{"compound": "HfSSe", "space_group": "P21/m", "system": "two-dimensional (2D) nanosheet, 2 layers", "method": "DFT-LDA", "electron affinity [eV]": 5.39}
{"compound": "Sc2Pd3Sn2", "space_group": "R3m", "system": "(11-20) face, 6.8 Å film", "method": "r2SCAN meta-GGA", "mean distance to the nearest neighbour [Å]": 2.711, "distance between the film's outermost nuclei [Å]": 4.890, "shortest distance between two atoms [Å]": 2.611}
{"compound": "Y4Rh2Au", "space_group": "R-3m", "system": "(10-11) surface, 4.1 Å film", "method": "r2SCAN meta-GGA", "mean distance to the nearest neighbour [Å]": 2.687, "distance between the film's outermost nuclei [Å]": 3.278, "shortest distance between two atoms [Å]": 2.627}
{"compound": "Ti3Si", "space_group": "Pm-3n", "system": "neutral titanium vacancy (VTi), 32-atom cell", "method": "DFT (PBEsol)", "density of states within about 0.4 eV of the Fermi level [states/eV per atom]": 1.326}
{"compound": "L12 TiIr3", "space_group": "Pm-3m", "method": "HSE06 hybrid DFT", "density of states within about 0.2 eV of the Fermi level [states/eV per atom]": 0.477, "mean Fermi velocity [10⁵ m/s]": 5.779}
{"compound": "Mg6VFeO8", "space_group": "P4/mmm", "system": "neutral Mg vacancy (site 1 of 3), 32-atom cell", "method": "DFT-LDA", "density of states within about 0.4 eV of the Fermi level [states/eV per atom]": 0.326, "spin polarisation near the Fermi level [%]": 12.02, "net spin moment of the cell [μB]": 12.39, "largest spin moment on one atom [μB]": 3.484}
{"compound": "Ta2Nb4As3P3", "space_group": "Imm2", "system": "neutral tantalum vacancy (VTa) (next to 2 As and 4 P), 48-atom cell, from the pure elements", "method": "MACE-MPA-0 (machine-learned potential)", "defect formation energy [eV]": 2.23}
{"compound": "MgHgZnTe3", "space_group": "Cm", "system": "(010) face, 4.5 Å film", "method": "r2SCAN meta-GGA", "surface energy [J/m²]": 0.23}
{"compound": "AgNCO", "space_group": "R3m", "system": "neutral nitrogen vacancy (VN), 32-atom cell", "method": "r2SCAN meta-GGA", "mean outward shift of the defect site's first shell of neighbours [Å]": -0.780, "largest shift of a host atom [Å]": 0.780}
{"compound": "BaPb2Ti3O9", "space_group": "Pm", "system": "neutral oxygen vacancy (VO) (site 4 of 9), 30-atom cell, from the pure elements", "method": "DFT (PBEsol)", "defect formation energy [eV]": 5.54}
{"compound": "GaAlAsSb", "space_group": "Pmm2", "system": "(100) face, 10.5 Å film", "method": "PET-OMAD-S (machine-learned potential)", "surface energy [J/m²]": 0.60}
{"compound": "CaS2O6", "space_group": "R3", "method": "SevenNet-l3i5+D3(BJ) (machine-learned potential)", "elastic constant C11 [GPa]": 31.48, "elastic constant C12 [GPa]": 12.79, "elastic constant C13 [GPa]": -5.34, "elastic constant C33 [GPa]": 17.15, "elastic constant C44 [GPa]": -0.45}
{"compound": "InGaAl2O6", "space_group": "C2/c", "system": "(100) face, 8.0 Å film", "method": "rMS-RPBEl", "remark": "doubtful: it includes the strain energy of another functional's geometry", "surface energy [J/m²]": 0.17}
{"compound": "Mg8Bi", "space_group": "I4/mmm", "system": "(100) face, 9.7 Å film", "method": "HSE06 hybrid DFT", "calculated band gap [eV]": 0.00}
{"compound": "NaAgF2", "space_group": "C2/m", "system": "(100) face, 8.2 Å film", "method": "HSE06 hybrid DFT", "electron affinity [eV]": 3.10}
{"compound": "TiPdNiAl", "space_group": "F-43m", "system": "neutral titanium-on-nickel antisite defect (TiNi), 32-atom cell", "method": "mBEEF", "density of states within about 0.4 eV of the Fermi level [states/eV per atom]": 0.658, "spin polarisation near the Fermi level [%]": -4.16, "net spin moment of the cell [μB]": 4.635, "largest spin moment on one atom [μB]": 1.409}
{"compound": "NbFe4B2", "space_group": "Cmmm", "method": "HSE06 hybrid DFT", "remark": "doubtful: it includes the strain energy of another functional's geometry", "energy of formation [eV per atom]": 0.58}
{"compound": "SrCaSiGeN2", "space_group": "Pm", "method": "DFT (PBEsol)", "density of states within about 0.4 eV of the Fermi level [states/eV per atom]": 0.190}
{"compound": "In4TeSe2S", "space_group": "Pm", "system": "neutral indium-on-tellurium antisite defect (InTe) (site 1 of 2), 32-atom cell, from the pure elements", "method": "r²SCAN+D3(BJ)-ATM", "defect formation energy [eV]": 2.36}
{"compound": "Cs2MoCl4I2", "space_group": "I4/mmm", "system": "neutral cesium vacancy (VCs), 36-atom cell", "method": "BEEF-vdW", "net spin moment of the cell [μB]": 7, "largest spin moment on one atom [μB]": 1.491}
{"compound": "La3Bi2Te", "space_group": "Immm", "method": "DFT (PBEsol)", "bulk modulus [GPa]": 56}
{"compound": "ZrTiPd", "space_group": "I4mm", "method": "DFT (PBEsol)", "energy of formation [eV per atom]": -0.46}
{"compound": "V2RuIrRh8", "space_group": "C2/m", "method": "HSE06 hybrid DFT", "density of states within about 0.4 eV of the Fermi level [states/eV per atom]": 0.600, "energy of mixing from VIrRh4 and VRuRh4 in the Cmmm structure [meV/atom]": -1.872}
{"compound": "YHfCu10", "space_group": "Pmmm", "method": "DFT-LDA", "density of states within about 0.4 eV of the Fermi level [states/eV per atom]": 0.598}